Calculated properties

Crystal & Symmetry & observed & Theory & Remark & Formation enthalpy [eV atom⁻¹] \\
\hline
Ta6AlSnC4 & P-6m2 & - & LAK & doubtful: it includes the strain energy of another functional's geometry & -0.51 \\
AlB2-type TiB2 & - & formation enthalpy = -324.1 kJ/mol (hexagonal) & LAK & - & -1.07 \\
CuAu-ordered InGaSb2 & - & - & PBE+D3(BJ) & doubtful: it includes the strain energy of another functional's geometry & -0.06 \\
Mg2PI & R3m & - & r²SCAN+D3(BJ) & - & -0.81 \\
NbFeZn2 & P4/mmm & - & PET-OMat-S (machine-learned potential) & - & 0.00 \\
Pb2In2O5 & Ima2 & - & DFT (PBEsol) & - & -1.32 \\
Cu3InAlO6 & R3m & - & RPBE & doubtful: it includes the strain energy of another functional's geometry & -1.14 \\
LaW2MnO8 & P-1 & - & PBE+U & - & -2.56 \\
TbNiSb & F-43m & - & DFT-LDA & - & -0.93 \\
HfTa2W2Cr & C2/m & - & DFT (PBEsol) & - & 0.10 \\
W2CO & Cc & - & DFT (PBEsol) & doubtful: it includes the strain energy of another functional's geometry & -0.35 \\
ZrSi7C4Ge4 & P3m1 & - & PET-OMAD-S (machine-learned potential) & - & 0.19 \\